Calculated properties

crystal  space group  case  functional  result
ScPt5As  P4/mmm  -  DFT (r2SCAN)  elastic constant C33 289.7 GPa; elastic constant C44 75.27 GPa; Poisson's ratio (Hill average) 0.337; longitudinal speed of sound in a polycrystal 4.404 km/s; transverse speed of sound in a polycrystal 2.186 km/s; elastic Debye temperature 288.3 K
Co2AgSn4  R-3m  -  DFT (r2SCAN)  elastic constant C33 168.9 GPa; elastic constant C44 46.17 GPa; Poisson's ratio (Hill average) 0.302; longitudinal speed of sound in a polycrystal 4.270 km/s; transverse speed of sound in a polycrystal 2.273 km/s; elastic Debye temperature 280.7 K
Pd5Cu3  I4mm  -  DFT (PBEsol)  elastic constant C33 224.4 GPa; elastic constant C44 94.33 GPa; Poisson's ratio (Hill average) 0.356; longitudinal speed of sound in a polycrystal 4.931 km/s
HfZr4Ag  P4/mmm  -  DFT (PBEsol)  elastic constant C33 142.1 GPa; elastic constant C44 57.62 GPa; Poisson's ratio (Hill average) 0.331; longitudinal speed of sound in a polycrystal 4.301 km/s; transverse speed of sound in a polycrystal 2.163 km/s; elastic Debye temperature 261.1 K
HfRh4Zn2Si  P4/mmm  -  DFT (PBEsol)  elastic constant C33 276.9 GPa; elastic constant C44 100.0 GPa; Poisson's ratio (Hill average) 0.326; longitudinal speed of sound in a polycrystal 5.440 km/s; transverse speed of sound in a polycrystal 2.766 km/s; elastic Debye temperature 385.2 K
HfZr3Pb2As2  P3m1  on the lattice of HfZr3Sb2As2  DFT (r2SCAN)  elastic constant C33 165.7 GPa; elastic constant C44 104.8 GPa; Poisson's ratio (Hill average) 0.368
SiSe2  I-42d  -  rev-vdW-DF2  elastic constant C33 42.88 GPa; elastic constant C44 31.60 GPa; Poisson's ratio (Hill average) 0.235; longitudinal speed of sound in a polycrystal 3.434 km/s; transverse speed of sound in a polycrystal 2.022 km/s; elastic Debye temperature 226.5 K
Sc3Ag2In  P4/mmm  -  DFT (PBEsol)  elastic constant C33 104.1 GPa; elastic constant C44 56.65 GPa; Poisson's ratio (Hill average) 0.318; longitudinal speed of sound in a polycrystal 4.560 km/s; transverse speed of sound in a polycrystal 2.353 km/s; elastic Debye temperature 288.2 K
ZrScZn4  P63mc  -  DFT (r2SCAN)  elastic constant C33 186.2 GPa; elastic constant C44 61.12 GPa; Poisson's ratio (Hill average) 0.252; longitudinal speed of sound in a polycrystal 5.244 km/s; transverse speed of sound in a polycrystal 3.019 km/s; elastic Debye temperature 392.3 K
Rh2In2Sn  P-3m1  -  DFT (PBEsol)  elastic constant C33 226.7 GPa; elastic constant C44 53.82 GPa; Poisson's ratio (Hill average) 0.324; longitudinal speed of sound in a polycrystal 4.641 km/s; transverse speed of sound in a polycrystal 2.366 km/s; elastic Debye temperature 296.6 K
LaGaB2O6  R-3  -  DFT (r2SCAN)  elastic constant C33 177.9 GPa; elastic constant C44 49.08 GPa; Poisson's ratio (Hill average) 0.343; longitudinal speed of sound in a polycrystal 6.936 km/s; transverse speed of sound in a polycrystal 3.389 km/s; elastic Debye temperature 509.5 K
TiCrN  P4/nmm  -  HSE03  elastic constant C33 515.7 GPa; elastic constant C44 146.6 GPa; Poisson's ratio (Hill average) 0.247; longitudinal speed of sound in a polycrystal 9.187 km/s; transverse speed of sound in a polycrystal 5.327 km/s; elastic Debye temperature 814.0 K